amorphous phase of InGaZnO₄ (270 K/ps quench), O atom (bonded to 1 In and 2 Ga at 1.90 to 2.17 Å), pristine, quenched model 5 | LAK on r2SCAN geometries (remark: such values missed their lab check; a learned potential made the glass) | ¹⁷O C_Q 3.35 MHz